DFT results

1. 4H-carborundum (P63mc, #186), Al–Mg defect pair (Al(Si)–Mg(Si)), minimum-energy configuration at every charge state: hybrid DFT (HSE06) (remark: the pair may not be bound; not checked against measurements) relaxation volume (charge -2, Fermi level at the valence band top) 11.6 Å³, relaxation volume (charge -2, Fermi level at the conduction band bottom) 10.9 Å³, slope of the formation energy with tensile biaxial strain in the (001) plane (charge -2, Fermi level at the valence band top) -258 meV/%, slope of the formation energy with tensile strain under uniaxial stress along [100] (charge -2, Fermi level at the valence band top, minimum over orientations) -126 meV/%, slope of the formation energy with tensile strain under uniaxial stress along [100] (charge -2, Fermi level at the valence band top, maximum over orientations) -90 meV/%
2. monoclinic hafnium dioxide, Sc–vacancy defect pair (Sc(Hf)–Vac(O)), minimum-energy configuration at every charge state: DFT (r2SCAN) (remark: not checked against measurements) relaxation volume (charge +1, Fermi level at the valence band top) -0.9 Å³, relaxation volume (charge +1, Fermi level at the conduction band bottom) -0.1 Å³, slope of the formation energy with tensile biaxial strain in the (001) plane (charge +1, Fermi level at the valence band top) 23 meV/%, slope of the formation energy with tensile strain under uniaxial stress along [100] (charge +1, Fermi level at the valence band top) 17 meV/%
3. diamond cubic Si (Fd-3m), Au on Si's site next to Sb on Si's site, in its lowest form at each charge: hybrid DFT (HSE06) (remark: the spin is unsure) relaxation volume (charge 0) 14.1 Å³, slope of the formation energy with tensile biaxial strain in the (001) plane (charge 0, minimum over orientations) -232 meV/%, slope of the formation energy with tensile biaxial strain in the (001) plane (charge 0, maximum over orientations) -47 meV/%, slope of the formation energy with tensile strain under uniaxial stress along [110] (charge 0, minimum over orientations) -128 meV/%, slope of the formation energy with tensile strain under uniaxial stress along [110] (charge 0, maximum over orientations) 19 meV/%